{"compound": "Ca8Mg2In", "space_group": "Imm2", "system": "(010) surface, 8.8 Å film", "method": "HSE03", "density of states within about 0.2 eV of the Fermi level [states/eV per atom]": 0.750}
{"compound": "ZrPtPd2", "space_group": "Cmcm", "system": "(001) slab, 9.2 Å thick layer", "method": "r2SCAN meta-GGA", "density of states within about 0.2 eV of the Fermi level [states/eV per atom]": 0.281}